Al_i in beta-Ga2O3 [C2/m] (charge +3) was studied in PBEsol, where its on-site force constant of Al along the softest direction equals 17.8 eV/Å², its on-site IFC of Al (intermediate axis) equals 20.6 eV/Å² and its maximum principal value of the onsite force-constant tensor Φ_ii of the aluminum atom equals 23.3 eV/Å². Interstitial Al in zinc-blende InAs [F-43m] (charge +3) was studied in HSE06, where its diagonal element of the isotropic on-site force-constant matrix of Al equals 6.4 eV/Å².